[DFT-LDA] tetragonal Na2ZnSnS4 in I-42m: elastic stiffness coefficient c11 = 51.81 GPa, elastic stiffness coefficient c12 = 49.86 GPa, elastic stiffness coefficient c13 = 37.32 GPa, elastic stiffness coefficient c33 = 80.64 GPa, elastic stiffness coefficient c44 = -0.28 GPa